Calculated properties

| crystal | symmetry | system | method | remark | result |
|---|---|---|---|---|---|
| insertion SiH2Cl2(g) + SiCl2(g) → SiHCl2SiHCl2(g) | - | - | CCSD(T)//ωB97X-D3(BJ) | - | enthalpy of reaction at 298 K -131.5 kJ mol⁻¹ |
| a-Al2O3 (7.2 OH/nm²) | - | reaction O-H* + Ru(tmm)(CO)3 → O-Ru(CO)3(tmm·H)* (Ru(tmm)(CO)3 = tricarbonyl(trimethylenemethane)ruthenium) at a full inhibitor layer of aniline (bound by aniline + OH* → C6H6N* + H2O; 4.5 per nm²), surface cell area 1.11 nm², p = 10 Pa | transition-state theory on optB88-vdW//r2SCAN+rVV10 | not checked against measurements; from a constrained structure, not a true saddle; one patch of a glass that a learned potential made; the final products' energy is unknown; the slab has a lower form; with estimated vibrations | log10 of the net rate per site in s⁻¹ at 150 °C, ignoring competing reactions -97.2; log10 of the net rate per site in s⁻¹ at 250 °C, ignoring competing reactions -78.9; log10 of the net rate per site in s⁻¹ at 350 °C, ignoring competing reactions -66.5 |
| EtCOOH adsorbed on bare cubic TaN(100), distorted | - | undissociated, 0.65 molecules/nm² | rev-vdW-DF2 | the thin slab distorts; the surface is metastable, as it has a lower form; at best metastable, as a reacted form is lower in r2SCAN+rVV10 | shortest adsorbate–surface O–Ta distance 2.10 angstrom |
| wurtzite-type Al0.67Sc0.33N(0001) capacitor with Ti-terminated TiN(111) electrodes at zero bias | - | 8 cation planes thick, ordered alloy with zigzag chains of the rarer cation, rock-salt TiN strained to fit the film, single domain, with 1/3 N added for each outermost cation at its top interface, polarized away from the top interface | PBEsol on r2SCAN+rVV10 geometries | not checked against measurements; the electrode is strained by up to 5.6%; an interface reacted; includes any change in the interface's reconstruction | nitridation energy of the stoichiometric interface (relative to N2 at 0 K, uncorrected) -1.06 eV per N added |
| La2Si2O7 in the amorphous state | - | reaction Si-O + H2O → Si-OH + H-O of one molecule with one Si-O bond, at one 1.64 Å bond picked as typical, with the attacked Si bonded to 4 O, and the leaving O to 1 Si and 2 La at angles of 95° and 118° to the bond, in the product | r2SCAN+rVV10 | a learned potential made the glass; other bonds change too | Bader charge on the attacked Si atom 3.21 e; Bader charge on the leaving O atom -1.34 e; net atomic charge of the molecule's O from Bader analysis -1.50 e; transferred-H Bader charge 0.64 e |
| monoclinic HfO2 | P21/c | Y on Hf's site next to interstitial H, charge 0, atom: Hf with 7 O at 2.08 to 2.18 Å and 1 H at 2.34 Å, 2.3 Å from the defect | PBEsol ΔSCF on r2SCAN geometries | such values missed their lab check, which had only other elements; the frozen core may make Hf's shifts 10 to 20% too large | Hf 4f XPS chemical shift relative to the defect-free host 0.17 eV |
| hydroxylated monoclinic ZrO2(-111), with 4.5 bridging OH per nm² | - | surface Zr atom (bonded to 6 O, and to I of the adsorbate; 1.8 Å below the adsorbate-free surface's top heavy atom; one of 2 alike) beside reacted SiH2I2 (split into SiH2 (on O and Zr), I (on Zr) and I (with no bond to the surface)), coverage 0.75 per nm² | PBEsol ΔSCF on r2SCAN+rVV10 geometries | its lab check passed, but had no case like this; other products may be lower; less sure for a transition metal in a compound | Zr 3d5/2 BE shift from the substrate signal 0.16 eV |
| BaPtSi | P213 | r2SCAN structure | r2SCAN + Boltzmann transport with a constant mean free path | this method missed its lab check | ordinary RH (295 K, B → 0) 13.5 ×10⁻¹⁰ m³/C |